Simulation summary

FeAl2B2 (P4/mbm) by r²SCAN (remark: the magnetic order is undecided) -> maximum local magnetic moment 0.72 Bohr magnetons, magnetic polarization J 0.00 T, magnitude of the spin polarization at the Fermi level 0.00 %, E(lowest non-FM order) − E(FM) -3 meV per magnetic atom